- tetragonal PoGa₂Se₄(101) surface (space group I4/m), t_film = 9.7 Å: HSE06 calculated energy band gap 2.1 eV
- monoclinic Cu₅Ge (space group C2/m), neutral Cu-on-Ge antisite (Cu_Ge), 36-site supercell: r2SCAN+D3(BJ)-ATM N(E) within ~0.4 eV of EF 0.299 states/eV per atom
- ZrSbSe (space group Immm), (100) surface, 9.4 Å film: PBEsol specific surface energy 1.2 J/m²
- hexagonal Sc₂Zn₃Al(101̄0) surface (space group P6₃/mmc), t_film = 13.6 Å: MS-B86bl workfunction 3.3 eV
- hexagonal Ta₄ZnGaC₂ (space group P6̄m2), Ge substitutional on Ga (Ge_Ga), site fraction 1/4: r2SCAN+rVV10 N(E) within ~0.4 eV of EF 0.362 states/eV per atom
- Sc₄Ir₂Si, (0001)-oriented slab, approximately 15 Å thick, indexed in the unit cell of the ordered structure: MS-B86bl workfunction 2.4 eV
- rhombohedral ScNi₂AsO₆ (space group R3): PBEsol calculated largest gap near EF 1.018 eV, calculated gap between the highest occupied and lowest unoccupied levels 1.018 eV
- monoclinic Ti₂Se(100) surface (space group C2/m), t_film = 6.9 Å: r²SCAN N(E) within ~0.2 eV of EF 1.173 states/eV per atom
- tetragonal ZrTiPdIn(110) surface (space group P4mm), t_film = 8.5 Å: rev-vdW-DF2 workfunction 4.2 eV
- orthorhombic Hf₂ZrNi₄Si₄ (space group Immm): r²SCAN unit-cell edge length a 3.831 Å, lattice parameter b 6.358 Å, unit cell dimension c 12.59 Å, density ρ 8.616 g cm⁻³, average nearest-neighbor distance 2.446 Å, average bond length from Hf to its 12 closest atoms 2.776 Å
- monoclinic ordered WS₀.₇₅Se₁.₂₅ (space group Pm), Ta substitutional on W (Ta_W) (site 3 of 4), 25% Ta-doped: r2SCAN+D3(BJ) unit-cell edge length a 5.703 Å, lattice parameter b 3.289 Å, unit cell dimension c 12.71 Å, ⟨d⟩ from the doped site to its 6 NNs 2.505 Å, change in average atomic volume 1.604 %
- cubic Ag₄Ta₃NbO₁₂ (space group Im3̄m): MS1 (remark: doubtful: it includes the strain energy of another functional's geometry) enthalpy of mixing ΔH_mix from the Pm3̄m end members AgTaO₃ and AgNbO₃ 0.114 meV atom⁻¹
- cubic scandia (space group Ia3̄), Ca substitutional on Sc (Ca_Sc) (site 1 of 2), site fraction 1/16: HSE06 substitutional energy 5.5 eV
- Al3GaSi2O10 (space group Cm): PBEsol (remark: doubtful: two programs disagree under PBEsol) hole conductivity effective mass (directional harmonic mean) 2.248 m_0
- Pu2O2ICl (space group P4mm): PBEsol (remark: doubtful) N(E) within ~0.4 eV of EF 1.821 states/eV per atom, spin polarisation of the electronic states near the Fermi level 100 %
- trigonal LiCrSe₂(101̄0) surface (space group P3̄m1), t_film = 9.5 Å: HISS magnetic moment per atom 0.8 μB per atom
- tetragonal Y₄RuPt₃(110) surface (space group P4/mmm), t_film = 7.3 Å: optPBE-vdW (remark: doubtful) N(E) within ~0.2 eV of EF 0.775 states/eV per atom
- tetragonal Ba₂Ag₂CoO₂Se₂(100) surface (space group I4/mmm), t_film = 4.0 Å: PBEsol magnetic moment per atom 0.3 μB per atom
- rhombohedral zirconium(IV) sulfide (ZrS₂) (space group R3̄m), nanosheet, 1L: SevenNet-l3i5+D3(BJ) (machine-learned potential) cleavage energy 0.4 J/m²
- Ca3Pt4Zn7 (space group P-1), Ta substituting for Ca (18-fold site), 1 in 6: r²SCAN substitutional energy 2.5 eV
- Sn3Ge3Si8 (space group P1): PBEsol unit-cell edge length a 4.046 Å, lattice parameter b 4.046 Å, unit cell dimension c 23.27 Å
- tetragonal Fe₄Co₃(001) surface (space group I4/mmm), t_film = 9.8 Å: optPBE-vdW (remark: doubtful: it includes the strain energy of another functional's geometry) specific surface energy 2.7 J/m²
- rhombohedral Mg₂Y₃CrS₈ (space group R3̄m), P substitutional on S (P_S) (next to 1 Mg and 3 Y), site fraction 1/16: r²SCAN unit-cell edge length a 7.741 Å, unit cell dimension c 18.88 Å, ⟨d⟩ from the doped site to its 4 NNs 2.674 Å, change in average atomic volume 0.475 %
- triclinic CuAuB₂S₄ (space group P1): TASK hole conductivity effective mass (directional harmonic mean) 1.072 m_0